DFT results

LAK run on ordered SnS0.5Se0.5 in R-3m, No. 166, (11-20) facet, film 8.3 angstroms in thickness (remark: doubtful: it includes the strain energy of another functional's geometry) finished: surface energy = -0.12 J/m2
PBEsol run on ordered PbS0.5Te0.5 in R-3m, No. 166, (11-20) facet, film 8.7 angstroms in thickness finished: surface energy = 0.33 J/m2
PBEsol run on ordered In0.5Ga0.5As in P3m1, No. 156, (11-20) facet, film 6.2 angstroms in thickness finished: surface energy = 0.53 J/m2
PBE+rVV10L run on ordered W0.5Mo0.5N in P-3m1, No. 164, (10-10) facet, film 9.8 angstroms in thickness (remark: doubtful: it includes the strain energy of another functional's geometry) finished: surface energy = 2.39 J/m2
vdW-DF run on AlBN2 in P3m1, No. 156, (11-20) facet, film 4.3 angstroms in thickness (remark: doubtful: it includes the strain energy of another functional's geometry) finished: surface energy = 1.65 J/m2
r2SCAN run on Nb2W3 in Fmmm, No. 69, (010) facet, film 9.1 angstroms in thickness (remark: doubtful: it includes the strain energy of another functional's geometry) finished: surface energy = 2.99 J/m2
LDA run on Si2CGe in P3m1, No. 156, (11-20) facet, film 3.4 angstroms in thickness (remark: doubtful: it includes the strain energy of another functional's geometry) finished: surface energy = 0.57 J/m2
PET-MAD-S 1.6 (machine-learned potential) run on Cs2Te in Pnma, (001) surface, 11.4 Å film finished: surface energy = 0.19 J/m2
SevenNet-0 (machine-learned potential) run on RuCuAl4 in I422, No. 97, (100) facet, film 6.0 angstroms in thickness finished: surface energy = 1.45 J/m2
PBE run on γ-AlH3, (010) facet, film 11.0 angstroms in thickness (remark: doubtful: it includes the strain energy of another functional's geometry) finished: surface energy = 0.46 J/m2
EAM (force field) run on FeCoPt in Imm2, No. 44, (100) facet, film 6.6 angstroms in thickness finished: surface energy = 2.68 J/m2
optB88-vdW run on TiPdGe in P-62m, No. 189, (10-10) facet, film 7.6 angstroms in thickness (remark: doubtful: it includes the strain energy of another functional's geometry) finished: surface energy = 1.63 J/m2